First-principles data

Formula & Space group & Theory & Remark & Result \\
\hline
minyulite (KAl₂(PO₄)₂F·4H₂O) & - & r2SCAN+rVV10 and r2SCAN & signs depend on the cell's orientation & piezoelectric strain tensor component d15 -13.8 pC/N; piezoelectric strain tensor component d24 -20.8 pC/N; piezoelectric strain tensor component d31 -1.7 pC/N; piezoelectric strain tensor component d32 1.6 pC/N; piezoelectric strain tensor component d33 -7.1 pC/N \\
MnS₆Ti₂ & P3̄m1 & r2SCAN+rVV10 & has imaginary modes; may be too low, without LO-TO splitting & phonon cut-off frequency ν_max 406 1/cm \\